First-principles data

Mg3CdSnO6 (#160)
functional: PBEsol
formation energy: -1.87 eV/atom

Cr2Ir2Co2GaSi (#115)
functional: PBEsol
formation energy: -0.27 eV/atom